At the DFT-r2SCAN level, Si on Al's site next to Zn on Al's site in wurtzite AlN (P63mc) (charge 0, C1 symmetry) shows an interatomic distance d_Si–N from the defect Si, averaged over 4 adjacent N atoms of 1.773 Å and a total magnetic moment (spin contribution) of 0 μ_B.